DFT results

When orthorhombic CsK<sub>2</sub>Cl<sub>3</sub> [No. 71] is calculated with vdW-DF-C09 (remark: doubtful), the hole mass (harmonic mean over directions) is 1.549 m_e.